Computed values

1. MnSi2B2O8 (P321): r2SCAN+U K0 147 GPa
2. ScZr8Co9Ni3Sn9 (P31m): DFT (PBEsol) D_calc 8.29 g/cm^3, decomposition energy ΔEd (compound minus competing phases) 2 meV atom⁻¹, electronic DOS g(EF) 0.57 per eV per atom
3. Nb2CoB2 (P4/mbm): PBEsol+DMFT at 600 K with a fixed double counting magnetic-ion character at the poorer band edge in DMFT, set to 0 if gapless or if a wide band determines the gap 0.00 %
4. Ni6Pd9In (P4/mmm): DFT (r2SCAN) D_calc 10.81 g/cm^3, decomposition energy ΔEd (compound minus competing phases) 54 meV atom⁻¹, E_coh 4.29 eV/atom, electronic DOS g(EF) 1.08 per eV per atom
5. HfTi2 (P6/mmm): DFT (r2SCAN) D_calc 7.93 g/cm^3, decomposition energy ΔEd (compound minus competing phases) -17 meV atom⁻¹, E_coh 5.26 eV/atom, electronic DOS g(EF) 0.57 per eV per atom
6. YCoGa (Pnma): DFT (r2SCAN) largest atomic magnetic moment 1.48 μB, μ0M 0.00 T, magnitude of the spin polarization at the Fermi level 0.00 %, energy by which FM order is favored over the best competing order -90 meV per magnetic atom
7. FeCoAs2 (Cm): DFT (r2SCAN) formation energy 0.12 eV/atom
8. Ta2MoN (P2_1/c): DFT (r2SCAN) total magnetic moment per atom 0.00 μB per atom